Calculations on the reaction MoCl5 → MoCl4* + Cl* at a full inhibitor layer of ethanethiol (bound by EtSH → C2H5S* + ½ H2; 5.0 per nm²), less one molecule per cell, on bare TiN(100) (1.78 nm² cell) with rev-vdW-DF2//r2SCAN+rVV10 (remark: not checked against measurements; from a constrained structure, not a true saddle) yield a saddle-point energy relative to the isolated reactants of -2.25 eV, an E$_a$ from the adsorbed state of 0.79 eV and an inhibitor-induced shift in transition-state energy (inhibited minus uninhibited surface, each at its best site) of 2.58 eV.
With r2SCAN+rVV10, we obtain for the reaction Hf(NEtMe)4 → Hf(NEtMe)3* + NEtMe* (Hf(NEtMe)4 = tetrakis(ethylmethylamido)hafnium) at a full inhibitor layer of butanethiol (bound by BuSH → C4H9S* + ½ H2; 6.1 per nm²), less one molecule per cell, on bare W(110) (1.48 nm² cell) (remark: not checked against measurements; from a constrained structure, not a true saddle; the reference layer relaxed to a lower form) a saddle-point energy relative to the isolated reactants of 6.47 eV, an E$_a$ from the adsorbed state of 7.19 eV and an inhibitor-induced shift in transition-state energy (inhibited minus uninhibited surface, each at its best site) of 9.74 eV.